Relaxed structures from a DFT study of Mn substituting for Mo at the coincidence interface of tetragonal MoSi2(110) with Si-terminated 3C-SiC(111)

They can include metastable forms and reference structures, such as a clean host or a free molecule. Learned potentials proposed many of the starting structures, and made any amorphous part.

A slab (C36MnMo23Si84, net moment 11.6 μB), relaxed in r2SCAN with the first 30 atoms held:
144
Lattice="9.0347 0 0 4.4959 7.8367 0 0 0 34.61" pbc="T T F"
Si 11.976 5.209 14.015
Si 10.463 7.821 14.015
Si 9.02 0.008 14.079
Si 4.449 2.593 14.068
Si 10.499 2.619 14.06
Si 7.482 7.828 14.06
Si 7.46 2.6 14.18
Si 5.953 5.201 14.18
Si 8.967 5.21 14.155
C 2.943 1.721 14.632
C 11.991 6.961 14.568
C 5.921 1.676 14.744
C 4.386 4.327 14.744
C 7.457 4.336 14.736
C 10.523 4.35 14.737
C 8.995 6.988 14.737
C 9.022 1.736 14.808
C 5.981 6.987 14.808
Si 11.908 6.913 16.448
Si 2.877 1.683 16.521
Si 9.576 2.962 16.745
Si 7.32 6.857 16.745
Mo 5.128 0.347 16.794
Mo 0.604 0.366 16.828
Mo 2.838 4.3 16.794
Si 7.329 1.659 16.888
Si 5.136 2.991 16.867
Si 5.072 5.556 16.888
Si 9.637 5.598 16.912
Mo 7.377 4.289 16.978
Si 4.47 2.605 6.505
Si 7.476 2.604 6.509
Si 10.484 2.603 6.497
Si 5.965 5.213 6.509
Si 8.971 5.212 6.506
Si 11.988 5.213 6.515
Si 7.461 7.823 6.497
Si 10.472 7.828 6.515
Si 13.487 7.827 6.512
C 2.96 1.731 7.111
C 5.973 1.733 7.138
C 8.984 1.733 7.132
C 4.461 4.343 7.138
C 7.469 4.342 7.14
C 10.479 4.34 7.128
C 5.959 6.955 7.132
C 8.965 6.954 7.128
C 11.981 6.955 7.132
Si 2.959 1.73 9.01
Si 5.973 1.734 9.038
Si 8.983 1.734 9.032
Si 4.462 4.343 9.038
Si 7.468 4.341 9.039
Si 10.475 4.339 9.028
Si 5.96 6.953 9.032
Si 8.962 6.951 9.028
Si 11.979 6.955 9.033
C 4.46 0.86 9.647
C 2.951 3.466 9.647
C 10.469 6.08 9.649
C 1.46 0.862 9.651
C 7.482 0.861 9.663
C 5.968 3.473 9.685
C 8.97 3.472 9.678
C 4.455 6.086 9.663
C 7.461 6.078 9.678
Si 1.461 0.863 11.542
Si 4.463 0.858 11.535
Si 2.951 3.469 11.535
Si 10.466 6.078 11.539
Si 7.483 0.861 11.558
Si 5.97 3.474 11.591
Si 8.961 3.474 11.582
Si 4.456 6.087 11.558
Si 7.458 6.069 11.582
C 11.978 5.209 12.14
C 10.464 7.823 12.14
C 4.457 2.598 12.178
C 7.468 2.582 12.243
C 10.475 2.604 12.176
C 5.942 5.218 12.242
C 8.975 5.215 12.227
C 7.457 7.815 12.176
C 13.499 7.835 12.183
Si 1.71 1.006 18.996
Si 10.774 3.627 19.028
Si 8.493 7.565 19.028
Si 13.022 7.558 19.003
Si 6.227 0.984 19.063
Mo 3.976 2.319 19.075
Mo 8.501 2.322 19.106
Si 6.242 3.631 19.119
Si 3.938 4.936 19.063
Si 8.491 4.934 19.116
Mo 6.23 6.242 19.106
Mo 10.752 6.243 19.102
Mo 0.6 0.363 21.344
Mo 5.116 0.362 21.343
Si 2.862 1.673 21.307
Si 7.385 1.673 21.323
Si 5.087 2.962 21.319
Si 9.619 2.968 21.325
Mo 2.846 4.281 21.343
Si 5.113 5.597 21.323
Si 9.642 5.6 21.32
Si 7.347 6.89 21.325
Si 11.868 6.89 21.329
Mo 7.365 4.281 21.364
Si 1.716 1.009 23.581
Si 6.237 1.013 23.589
Mo 3.98 2.321 23.586
Mo 8.5 2.322 23.604
Si 6.245 3.633 23.592
Si 10.762 3.631 23.591
Si 3.969 4.929 23.589
Si 8.488 4.931 23.598
Mo 6.23 6.241 23.604
Mo 10.75 6.242 23.613
Si 8.492 7.551 23.591
Si 13.013 7.553 23.592
Si 2.865 1.675 25.824
Si 5.097 2.968 25.825
Mo 0.611 0.37 25.855
Mo 5.11 0.375 25.851
Si 7.389 1.673 25.884
Si 9.61 2.971 25.884
Mo 2.854 4.269 25.851
Mo 7.353 4.274 25.855
Si 5.115 5.6 25.884
Si 9.634 5.595 25.881
Si 7.345 6.881 25.884
Si 11.863 6.886 25.879
Mn 3.982 2.322 27.978
Mo 8.5 2.322 28.038
Mo 6.23 6.241 28.038
Mo 10.748 6.241 28.014
Si 1.725 1.015 28.093
Si 6.218 0.973 28.136
Si 6.239 3.629 28.094
Si 10.782 3.671 28.135
Si 3.924 4.932 28.136
Si 8.461 4.916 28.14
Si 8.536 7.549 28.135
Si 13.033 7.564 28.138

A slab (C36MnMo23Si84, net moment 8.6 μB), relaxed in r2SCAN with the first 30 atoms held:
144
Lattice="9.0347 0 0 4.4959 7.8367 0 0 0 34.61" pbc="T T F"
Si 11.976 5.209 14.015
Si 10.463 7.821 14.015
Si 9.02 0.008 14.079
Si 4.449 2.593 14.068
Si 10.499 2.619 14.06
Si 7.482 7.828 14.06
Si 7.46 2.6 14.18
Si 5.953 5.201 14.18
Si 8.967 5.21 14.155
C 2.943 1.721 14.632
C 11.991 6.961 14.568
C 5.921 1.676 14.744
C 4.386 4.327 14.744
C 7.457 4.336 14.736
C 10.523 4.35 14.737
C 8.995 6.988 14.737
C 9.022 1.736 14.808
C 5.981 6.987 14.808
Si 11.908 6.913 16.448
Si 2.877 1.683 16.521
Si 9.576 2.962 16.745
Si 7.32 6.857 16.745
Mo 5.128 0.347 16.794
Mo 0.604 0.366 16.828
Mo 2.838 4.3 16.794
Si 7.329 1.659 16.888
Si 5.136 2.991 16.867
Si 5.072 5.556 16.888
Si 9.637 5.598 16.912
Mo 7.377 4.289 16.978
Si 4.469 2.605 6.505
Si 7.475 2.604 6.509
Si 10.484 2.603 6.497
Si 5.964 5.213 6.509
Si 8.971 5.212 6.506
Si 11.987 5.212 6.515
Si 7.46 7.823 6.497
Si 10.472 7.828 6.515
Si 13.486 7.827 6.512
C 2.959 1.73 7.111
C 5.972 1.733 7.138
C 8.983 1.732 7.132
C 4.46 4.343 7.138
C 7.469 4.342 7.14
C 10.478 4.34 7.129
C 5.958 6.954 7.132
C 8.964 6.953 7.129
C 11.98 6.955 7.132
Si 2.959 1.73 9.01
Si 5.972 1.734 9.038
Si 8.982 1.734 9.032
Si 4.462 4.342 9.038
Si 7.467 4.341 9.039
Si 10.474 4.338 9.028
Si 5.959 6.953 9.032
Si 8.961 6.951 9.028
Si 11.979 6.955 9.033
C 4.46 0.86 9.647
C 2.951 3.465 9.647
C 10.468 6.08 9.649
C 1.459 0.862 9.651
C 7.481 0.86 9.663
C 5.968 3.473 9.685
C 8.97 3.472 9.678
C 4.455 6.086 9.663
C 7.46 6.077 9.678
Si 1.461 0.863 11.542
Si 4.463 0.858 11.535
Si 2.951 3.469 11.535
Si 10.466 6.078 11.539
Si 7.483 0.861 11.558
Si 5.969 3.474 11.591
Si 8.961 3.473 11.582
Si 4.456 6.087 11.558
Si 7.458 6.069 11.582
C 11.978 5.209 12.14
C 10.464 7.822 12.14
C 4.457 2.598 12.178
C 7.468 2.582 12.243
C 10.475 2.604 12.176
C 5.942 5.217 12.243
C 8.975 5.215 12.227
C 7.457 7.815 12.176
C 13.499 7.835 12.183
Si 1.71 1.007 18.996
Si 10.774 3.626 19.024
Si 8.492 7.565 19.024
Si 13.022 7.558 19.001
Si 6.227 0.985 19.06
Mo 3.977 2.319 19.078
Mo 8.501 2.321 19.105
Si 6.243 3.632 19.12
Si 3.939 4.935 19.06
Si 8.49 4.933 19.117
Mo 6.23 6.243 19.105
Mo 10.751 6.243 19.105
Mo 0.6 0.364 21.346
Mo 5.114 0.365 21.343
Si 2.862 1.674 21.307
Si 7.384 1.675 21.318
Si 5.091 2.965 21.326
Si 9.619 2.969 21.32
Mo 2.848 4.279 21.343
Si 5.113 5.595 21.318
Si 9.638 5.598 21.321
Si 7.348 6.89 21.32
Si 11.869 6.891 21.323
Mo 7.364 4.282 21.368
Si 1.718 1.011 23.584
Si 6.239 1.012 23.578
Mo 3.987 2.325 23.601
Mo 8.495 2.331 23.602
Si 6.256 3.639 23.622
Si 10.762 3.631 23.58
Si 3.969 4.932 23.578
Si 8.474 4.924 23.622
Mo 6.235 6.233 23.602
Mo 10.743 6.239 23.601
Si 8.491 7.552 23.58
Si 13.013 7.553 23.588
Mo 0.6 0.363 25.832
Mo 5.117 0.363 25.836
Si 5.1 2.969 25.844
Mo 2.848 4.281 25.836
Mn 7.365 4.281 25.781
Si 9.63 5.593 25.845
Si 2.862 1.673 25.869
Si 7.382 1.71 25.852
Si 9.586 2.987 25.852
Si 5.144 5.575 25.852
Si 7.348 6.852 25.852
Si 11.868 6.89 25.869
Mo 3.998 2.331 28.003
Mo 8.475 2.364 27.977
Si 6.27 3.647 27.981
Si 8.459 4.915 27.981
Mo 6.255 6.198 27.977
Mo 10.732 6.231 28.004
Si 1.685 0.991 28.11
Si 6.219 0.995 28.115
Si 10.785 3.64 28.114
Si 3.945 4.922 28.115
Si 8.511 7.567 28.114
Si 13.045 7.571 28.109

A slab (C36MnMo23Si84, net moment 7.7 μB), relaxed in r2SCAN with the first 30 atoms held:
144
Lattice="9.0347 0 0 4.4959 7.8367 0 0 0 34.61" pbc="T T F"
Si 11.976 5.209 14.015
Si 10.463 7.821 14.015
Si 9.02 0.008 14.079
Si 4.449 2.593 14.068
Si 10.499 2.619 14.06
Si 7.482 7.828 14.06
Si 7.46 2.6 14.18
Si 5.953 5.201 14.18
Si 8.967 5.21 14.155
C 2.943 1.721 14.632
C 11.991 6.961 14.568
C 5.921 1.676 14.744
C 4.386 4.327 14.744
C 7.457 4.336 14.736
C 10.523 4.35 14.737
C 8.995 6.988 14.737
C 9.022 1.736 14.808
C 5.981 6.987 14.808
Si 11.908 6.913 16.448
Si 2.877 1.683 16.521
Si 9.576 2.962 16.745
Si 7.32 6.857 16.745
Mo 5.128 0.347 16.794
Mo 0.604 0.366 16.828
Mo 2.838 4.3 16.794
Si 7.329 1.659 16.888
Si 5.136 2.991 16.867
Si 5.072 5.556 16.888
Si 9.637 5.598 16.912
Mo 7.377 4.289 16.978
Mn 5.987 1.724 4.67
Si 5.989 0.038 6.514
Si 4.502 2.591 6.478
Si 7.439 2.572 6.523
Si 10.487 2.602 6.501
Si 5.96 5.2 6.498
Si 8.973 5.213 6.503
Si 11.991 5.213 6.522
Si 7.473 7.835 6.482
Si 13.473 7.835 6.48
C 2.967 1.737 7.101
C 8.978 1.736 7.119
C 4.461 4.336 7.131
C 7.47 4.331 7.119
C 10.479 4.341 7.125
C 5.96 6.956 7.09
C 8.977 6.96 7.107
C 11.977 6.959 7.123
C 5.964 1.736 7.265
Si 2.963 1.732 9.003
Si 8.979 1.733 9.028
Si 4.464 4.339 9.033
Si 7.466 4.337 9.032
Si 10.475 4.339 9.026
Si 5.959 6.954 9.009
Si 8.966 6.955 9.019
Si 11.978 6.959 9.029
Si 5.97 1.735 9.094
C 1.459 0.861 9.637
C 2.952 3.466 9.645
C 10.469 6.081 9.646
C 4.451 0.855 9.666
C 7.488 0.857 9.683
C 5.969 3.483 9.705
C 8.969 3.472 9.674
C 4.457 6.087 9.651
C 7.461 6.078 9.659
Si 1.46 0.861 11.536
Si 4.458 0.855 11.543
Si 2.952 3.469 11.533
Si 10.466 6.079 11.537
Si 7.488 0.858 11.567
Si 5.97 3.479 11.599
Si 8.96 3.473 11.58
Si 4.457 6.089 11.553
Si 7.457 6.069 11.574
C 11.979 5.21 12.137
C 10.464 7.822 12.143
C 4.457 2.598 12.181
C 7.469 2.582 12.246
C 10.475 2.603 12.173
C 5.942 5.221 12.244
C 8.974 5.215 12.223
C 7.454 7.812 12.178
C 13.502 7.833 12.186
Si 1.71 1.007 18.995
Si 10.774 3.627 19.028
Si 8.493 7.565 19.028
Si 13.023 7.559 19.004
Si 6.227 0.985 19.063
Mo 3.975 2.319 19.073
Mo 8.501 2.322 19.104
Si 6.241 3.631 19.119
Si 3.939 4.936 19.063
Si 8.491 4.934 19.117
Mo 6.23 6.242 19.104
Mo 10.752 6.244 19.1
Mo 0.602 0.365 21.343
Mo 5.117 0.361 21.336
Si 2.864 1.675 21.314
Si 7.384 1.674 21.319
Si 5.085 2.962 21.326
Si 9.62 2.968 21.322
Mo 2.845 4.283 21.336
Si 5.112 5.596 21.319
Si 9.641 5.6 21.321
Si 7.348 6.892 21.322
Si 11.869 6.89 21.328
Mo 7.363 4.281 21.364
Si 1.726 1.016 23.6
Si 6.234 1.016 23.582
Mo 3.98 2.322 23.585
Mo 8.5 2.323 23.597
Si 6.234 3.627 23.611
Si 10.765 3.629 23.584
Si 3.97 4.926 23.582
Si 8.484 4.93 23.593
Mo 6.231 6.242 23.597
Mo 10.75 6.242 23.612
Si 8.49 7.556 23.584
Si 13.017 7.555 23.586
Mo 5.115 0.367 25.836
Mo 2.849 4.279 25.836
Mo 0.621 0.376 25.854
Si 2.896 1.694 25.912
Si 7.386 1.676 25.858
Si 5.066 2.95 25.914
Si 9.614 2.969 25.858
Mo 7.344 4.27 25.854
Si 5.115 5.597 25.858
Si 9.631 5.594 25.881
Si 7.345 6.886 25.858
Si 11.866 6.889 25.879
Mo 8.499 2.322 28.016
Mo 6.231 6.242 28.016
Mo 10.748 6.241 28.02
Si 1.697 1 28.116
Si 6.238 0.981 28.063
Si 6.267 3.646 28.116
Si 10.762 3.663 28.062
Si 3.942 4.946 28.063
Si 8.447 4.908 28.135
Si 8.519 7.536 28.063
Si 13.049 7.574 28.134
